First-principles data

1. Cs2NaInH6 in Fm-3m, at 1.5 GPa: DFT-r2SCAN frequency of the lowest Γ-point optical mode (negative values denote imaginary frequencies) 81.09 cm⁻¹, average electronic part of the relative permittivity 3.712, directionally averaged long-wavelength refractive index 1.927, birefringence (ne − no) 0.000
2. 1T-vanadium diselenide in P-3m1, +2% uniaxial strain along [0001]: r2SCAN+D3(BJ) frequency of the lowest Γ-point optical mode (negative values denote imaginary frequencies) 123.3 cm⁻¹
3. ScGaO3 in P6_3/mmc: DFT-HSE06 frequency of the lowest Γ-point optical mode (negative values denote imaginary frequencies) 115.0 cm⁻¹
4. CaNbOsGa in F-43m: DFT-r2SCAN frequency of the lowest Γ-point optical mode (negative values denote imaginary frequencies) 146.3 cm⁻¹
5. RuGa2 in Fddd: DFT-HSE06 frequency of the lowest Γ-point optical mode (negative values denote imaginary frequencies) 76.21 cm⁻¹
6. ZrVSe2Te2 in P2/m: rVV10 frequency of the lowest Γ-point optical mode (negative values denote imaginary frequencies) 76.39 cm⁻¹
7. Ti2InAl3 in Cmmm: DFT-PBEsol frequency of the lowest Γ-point optical mode (negative values denote imaginary frequencies) 142.8 cm⁻¹, EPC constant λ 0.198, average distance an electron travels between collisions at 300 K 11.10 nm
8. manganese (Mn) in R-3m, +2% biaxial strain in the (0001) plane: MEAM (force field) frequency of the lowest Γ-point optical mode (negative values denote imaginary frequencies) 78.69 cm⁻¹
9. La2CuPS5 in Ima2: DFT-HSE06 frequency of the lowest Γ-point optical mode (negative values denote imaginary frequencies) -52.85 cm⁻¹
10. Sc4Sb2AsTe in Cmmm, on the lattice of Sc4Bi2AsTe: DFT-PBEsol frequency of the lowest Γ-point optical mode (negative values denote imaginary frequencies) 71.92 cm⁻¹
11. PtCdF6 in R-3: DFT-PBEsol frequency of the lowest Γ-point optical mode (negative values denote imaginary frequencies) 112.8 cm⁻¹, average electronic part of the relative permittivity 3.094, directionally averaged long-wavelength refractive index 1.759, birefringence (ne − no) 0.055
12. In4BiSb3 in I4mm, at 1 GPa: MACE-MPA-0 (machine-learned potential) frequency of the lowest Γ-point optical mode (negative values denote imaginary frequencies) 32.84 cm⁻¹
13. Pt3CuAl2 in P3m1, +3.6% biaxial strain in the (0001) plane, other dimensions held: DFT-PBEsol frequency of the lowest Γ-point optical mode (negative values denote imaginary frequencies) 28.37 cm⁻¹
14. NbTi5C6 in P-3m1, +3% uniaxial strain along [0001]: PET-MAD-S 1.6 (machine-learned potential) frequency of the lowest Γ-point optical mode (negative values denote imaginary frequencies) 102.0 cm⁻¹
15. ordered SrMgSi0.5Ge0.5 in P4mm: MACE-MPA-0 (machine-learned potential) frequency of the lowest Γ-point optical mode (negative values denote imaginary frequencies) 83.49 cm⁻¹
16. ordered In0.8Ga0.2Sb in I-4: DFT-PBEsol frequency of the lowest Γ-point optical mode (negative values denote imaginary frequencies) 48.99 cm⁻¹, mean phonon thermal conductivity κph at a temperature of 300 K 9.538 W/m-K, lattice thermal conductivity perpendicular to the c axis at 300 K 9.633 W/m-K, phonon thermal conductivity along the c-axis at 300 K 9.346 W/m-K, direction-averaged lattice contribution to the thermal conductivity at 300 K with every element isotopically pure 9.576 W/m-K
17. MgCd6Se6Te in R3m: DFT-r2SCAN frequency of the lowest Γ-point optical mode (negative values denote imaginary frequencies) 18.42 cm⁻¹
18. La6LuScO2 in Fm-3m, +1% biaxial strain in the (001) plane, other dimensions held: MACE-MPA-0 (machine-learned potential) frequency of the lowest Γ-point optical mode (negative values denote imaginary frequencies) -25.51 cm⁻¹
19. ordered Mg0.5Hg0.5Se in P3m1: DFT-PBEsol frequency of the lowest Γ-point optical mode (negative values denote imaginary frequencies) 19.84 cm⁻¹
20. Zr6CuAg in Pm-3: EAM (force field) frequency of the lowest Γ-point optical mode (negative values denote imaginary frequencies) 14.96 cm⁻¹
21. NiSn in P6_3/mmc, -1.5% uniaxial strain along [0001]: WC frequency of the lowest Γ-point optical mode (negative values denote imaginary frequencies) 145.2 cm⁻¹
22. Pt3Si in Pm-3m: DFT-PBEsol frequency of the lowest Γ-point optical mode (negative values denote imaginary frequencies) -69.35 cm⁻¹
23. MgIn2SeS2Te in P1: DFT-PBEsol frequency of the lowest Γ-point optical mode (negative values denote imaginary frequencies) 61.34 cm⁻¹
24. L12 Ni3Sn: DFT-PBEsol frequency of the lowest Γ-point optical mode (negative values denote imaginary frequencies) 146.1 cm⁻¹